scalar-relativistic r2SCAN predicts that the O–Tc pair (neutral atoms, isolated) (lowest electronic state found) has an E_HOMO at R = 0.45 Å of -3.08 eV, an E_HOMO at R = 0.5 Å of -2.97 eV, an E_HOMO at R = 0.6 Å of -2.88 eV, an E_HOMO at R = 0.7 Å of -3.05 eV, an E_HOMO at R = 0.8 Å of -3.19 eV and an E_HOMO at R = 0.9 Å of -3.37 eV.

B2GP-PLYP-D3(BJ)//ωB97X-D3(BJ) gives the gas-phase ion-pair formation e⁻ + Ta(SH)4 → Ta(SH)3⁺ + SH⁻ + e⁻ (remark: not checked against measurements) a thermochemical reaction threshold ΔE(0 K) of 8.60 eV.

harmonic transition-state theory on rev-vdW-DF2 predicts that loss of one H from SiH2OC(CH3)(CHC(CH3)(O))* to form SiHOC(CH3)(CHC(CH3)(O))* and H* on ruthenium (10-11) (remark: this method missed its lab check on barriers; no saddle, as the path falls straight to the products; a reactant or product has no intact minimum; further bonds break past the saddle) has a common logarithm of the rate constant of the back reaction in s⁻¹ per site, at 300 °C and unit coverages of 13.1.

r2SCAN with HSE06 band edges predicts that iridium incorporated on the carbon sublattice in 4H-carborundum (on the 2a site with 4 Si neighbours at a mean 1.89 Å, in the growth that favours it most, with chemical potentials relative to the elements of -0.87 eV for Ir and 0 eV for C) (remark: not converged with the cell's size; not checked against measurements) has an E_f(q = +1, E_F = E_VBM) of 3.12 eV and an E_f(q = -1, E_F = E_VBM) of 8.46 eV.

ωB97M-V/SMD//B3LYP-D4 predicts that the aqueous cleavage of the Si-N bond of Si(OH)3-NHSiF3 (a cluster model of silicon nitride) by F⁻ (3 further explicit waters, etchant at 1 mol/L, associative path) (remark: this method missed its lab check) has a Gibbs free energy of association of the separated reactants into the reactant complex at 25 °C of 8.6 kJ mol⁻¹, a free energy of the Si–F bond-forming transition state TS1 relative to the isolated reactants at 25 °C of 64.3 kJ mol⁻¹, a ΔG of the adduct intermediate with respect to the separate reactants at 25 °C of 8.6 kJ mol⁻¹, a G(TS2) − G(separated reactants) for the Si–N bond-breaking step at 25 °C of 67.9 kJ mol⁻¹ and a product-complex free energy at 25 °C, referenced to the free reactants of 4.8 kJ mol⁻¹.

rev-vdW-DF2//r2SCAN+rVV10 gives the reaction O(surface) + 2 HCl(g) → 2 Cl(surface) + H2O(g) on initially bare a-HfO2 after replacement of 0.8 O/nm² with Cl (2 Cl per O replaced) (1.20 nm² cell) (remark: not checked against measurements; one patch of a glass that a learned potential made) a mean energy change of the reaction on going from zero to this coverage of -2.51 eV.

RPBE//rev-vdW-DF2 gives Ta((CH3)3CN)(N(CH3)2)2 adsorbed on Al-terminated Al3Ta(110) (remark: the same calculation in rev-vdW-DF2 missed its lab check) a formation energy (reference phases: Ta(s), CH4(g), NH3(g), H2(g)) of 7.50 eV.

r2SCAN+rVV10//rev-vdW-DF2 gives H atom transfer from adsorbed CHNH2 to the Si-terminated NbSi2(10-12) surface, leaving CHNH* (remark: not checked against measurements; the surface itself rearranges) a surface reaction energy ΔE, each adsorbate in its own cell of -0.38 eV.

ωB97M-V/SMD//B3LYP-D4 predicts that the aqueous cleavage of the Si-N bond of Si(OH)3-NH2 (a cluster model of silicon nitride) by F⁻ (no further explicit waters, etchant at 1 mol/L, associative path) (remark: this method missed its lab check; with so few waters the separated reactants lie too high, so the etchant seems too reactive; ωB97M-V's Si-N barriers are far below those from measured etch rates) has a gas-phase electronic term ΔE‡_gas of the Gibbs energy of activation at 25 °C of 125.9 kJ mol⁻¹, an implicit solvation term in ΔG‡ (25 °C) of -90.2 kJ mol⁻¹, a ZPE part of the Gibbs barrier (25 °C) of 13.6 kJ mol⁻¹, a thermal correction to ΔH‡ at 25 °C (ZPE not included) of -3.4 kJ mol⁻¹ and an activation entropy term −TΔS‡ at 25 °C of 7.4 kJ mol⁻¹.

transition-state theory on rev-vdW-DF2//r2SCAN+rVV10 predicts that the reaction Si-H* + MoO2Cl2 → Si-Cl* + MoHO2Cl at a full inhibitor layer of butylphosphonic acid (bound by BuPO3H2 + H* → PC4H10O3* + H2; 5.1 per nm²), less one molecule per cell, on H-terminated Si(100)-(2×1), one H per surface dimer atom (1.18 nm² cell, gas at 10 Pa) (remark: not checked against measurements; from a constrained structure, not a true saddle; with estimated vibrations) has an Arrhenius activation energy referenced to the adsorbed state at 400 °C of 1.59 eV, a log10 of the first-order rate constant for reaction of the adsorbed species, in s⁻¹, at 400 °C of 1.3, a log k_b (base 10, backward reaction, s⁻¹) at 400 °C of 5.1 and a log10 of the fraction of impinging molecules that react at 400 °C of -11.6.

r2SCAN on r2SCAN+rVV10 geometries predicts that a surface O atom (bonded to H and Si, and to Ta of the adsorbate; level with the adsorbate-free surface's top heavy atom) beside the adsorbed product of the step O-TaCl4* + BEt3 → O-TaEtCl3* + BEt2Cl (earlier: TaCl5 binds at O-H and loses Cl as HCl) on hydroxylated α-cristobalite SiO2(101) (single silanols, 4.9 OH/nm²) (coverage 0.61 per nm²) (remark: the product may have lower forms) has a Bader atomic charge q(O) in the electronic ground state of -1.49 e and a Q_Bader of O (final state, incl. core-hole charge) of -0.89 e.

r2SCAN on r2SCAN+rVV10 geometries predicts that a C atom (in C6H18N3Sn; bonded to 3 H and N; one of 6 alike) of reacted Sn(NMe2)4 (split into C6H18N3Sn (on Co and Si) and C2H6N (on Si)) on adsorbate-free CoSi2(111) cut to expose an intact Si-Co-Si sandwich layer (coverage 0.91 per nm²) (remark: other products may be lower) has a Bader atomic charge q(C) in the electronic ground state of 0.29 e, a Q_Bader of C (final state, incl. core-hole charge) of -0.81 e, a change in adsorbate Bader electron population from the ground state to the core-hole state (overestimates electron transfer) of 0.54 and an initial-state C 1s CLS range over like atoms (max − min) of 0.27 eV.